dithionitronium hexafluoroarsenate (C2/m); HSE06 with spin-orbit coupling; HSE06 spin splitting at the conduction band minimum: 0.000 meV; HSE06 band-gap energy (SOC included): 3.33 eV; HSE06 spin splitting at the valence band maximum: 0.000 meV; coefficient of the k-linear term in the valence-band-edge spin splitting calculated with HSE06: 0.00 eV Å; CBM k-linear spin-splitting strength (HSE06+SOC): 0.00 eV Å; E$_{g}$^dir − E$_{g}$ (HSE06+SOC): 0.02 eV
Ag$_{2}$Bi$_{4}$CO$_{9}$ (Fmm2); HSE06 with spin-orbit coupling; HSE06 spin splitting at the conduction band minimum: 8 meV; CBM k-linear spin-splitting strength (HSE06+SOC): 0.11 eV Å; Rashba contribution to the spin texture at the conduction band edge (HSE06): 76 %; proportion of conduction band edge spin polarization along one axis, HSE06 hybrid functional: 93 %; overall weight of one spin axis in the CB-edge spin texture with the HSE06 hybrid functional: 90 %; ΔE$_{valley}$ (VBM, HSE06): 0.000 meV